DFT results

[hybrid DFT (HSE06)] wurtzite GaN (P63mc), interstitial Ti, charge +1, spin 3/2, about C3v symmetry (remark: the ground state is unsure): integrated spin density summed over all Ga sites = 0.44 electrons, integrated spin density summed over all N sites = 0.61 electrons, integrated spin density summed over all Ti sites = 1.95 electrons
[r²SCAN+rVV10] tetragonal PbTiO3 with Al replacing Ti at the 180° domain wall on (100), with a and b clamped to SrTiO3, charge -1, defect at (0.5, 0.5, 0.5) of the non-polar parent's cell, one defect per 65 Å² of wall: shortest Al bond length at the most stable site at the domain wall = 1.86 Å, AIM charge of Al (Bader partitioning) at its optimal site at the domain wall = 2.59 e, smallest Al bond length, lower-energy domain = 1.81 Å, q_Bader(Al) in the preferred domain = 2.59 e
[HSE06-D3(BJ)//r²SCAN+rVV10 with a ωB97M-V cluster correction] amorphous SiO2 with a free OH density of 1.4 nm⁻², etch step (*O)3Si(OH) + HF(g) → (*O)2SiF(OH) + *OH (HF breaking the Si-O back bond), at the Si that starts bonded to O at 1.62, O at 1.63, O at 1.65 and O at 1.66 Å, whose 1.66 Å bond breaks, 1.45 nm² cell (remark: not checked against measurements; one patch of a glass that a learned potential made; one site of one small amorphous model; the surface is metastable, as it has a lower form): adsorption energy of the pre-reaction complex (negative if exothermic) = -0.37 eV, energy of reaction (infinitely separated reactants to product) = -1.93 eV
[PBE0-D3(BJ)] gas-phase reaction Hf(MeCp)F3 → Hf(MeCp)F2 + F (remark: not checked against measurements): bond dissociation energy at 298 K (as an enthalpy) = 633.6 kJ mol⁻¹, entropy change of the reaction at 298 K and 1 bar = 143 J/(mol K)